[r²SCAN on HSE06 geometries] wurtzite GaN, S dopant on a N site paired with a Ga vacancy (S_N–V_Ga), charge 0, spin 1, about C1 symmetry, nucleus: Ga with 4 N at 1.93 to 1.96 Å, 1.93 Å from the atom with the most spin, the higher in isotropic coupling's size of 2 such (remark: the isotropic part lacks core polarization; in a test radical the isotropic part was over 25% off the all-electron value): isotropic hyperfine parameter a(⁶⁹Ga) = -51.2 MHz, Ga-69 dipolar hyperfine constant A_dip (A∥ = A_iso + 2A_dip) = 0.56 MHz
[PBEsol on HSE06 geometries] beta-Ga2O3 in C2/m, Al dopant on a Ga site paired with a Li dopant on a Ga site (Al_Ga–Li_Ga), charge -1, spin 1/2, on the Ga site with 4 O at a mean 1.84 Å and the Ga site with 6 O at a mean 2.00 Å, about C1 symmetry, nucleus: Ga with 6 O at 1.93 to 2.09 Å, 2.01 Å from the atom with the most spin (remark: the isotropic part lacks core polarization): isotropic hyperfine parameter a(⁶⁹Ga) = -67.2 MHz, Ga-69 dipolar hyperfine constant A_dip (A∥ = A_iso + 2A_dip) = -0.74 MHz